Simulation summary

Compound  Space group  Case  Method  Result
AlAs  -  slab model of the (110) surface, film thickness ~10 Å  AM05  ionization potential (IP) 5.30 eV
InSb-I  -  neutral In-on-Sb antisite defect (InSb), periodic cell with 32 atoms  LDA  mean outward NN displacement Δr around the defect -0.059 angstrom; maximum atomic displacement in the host lattice 0.059 angstrom
ordered Ta0.5Nb0.5N(11-20) surface  P-6m2  slab thickness = 8.9 Å  r2SCAN+SOC  density of states at the Fermi level 0.195 states/eV per atom
ordered Hf0.5Ti0.5Si2  F222  Nb substituting for Ti (NbTi), site fraction 1/6  GGA-PBE  density of states within about 0.4 eV of the Fermi energy 0.326 states/eV per atom